clean monoclinic ZrO2(-111) surface, surface Zr atom (bonded to 5 O, and to Cl of the adsorbate; 1.0 Å below the adsorbate-free surface's top heavy atom; one of 2 alike) beside the adsorbed product of the step SiCl3* → SiCl2* + Cl* (earlier: Si2Cl6 dissociates at its bond to SiCl3; SiCl3 = trichlorosilyl), θ = 0.75 nm⁻² | r2SCAN ΔSCF on r2SCAN+rVV10 geometries (remark: its lab check passed, but had no case like this; its calibration, in a metal, may not carry over; the product may have lower forms; less sure for a transition metal in a compound) | Zr 3d5/2 BE (vs. E_vac of the adsorbate-free surface, one-point calibration to experiment): 187.00 eV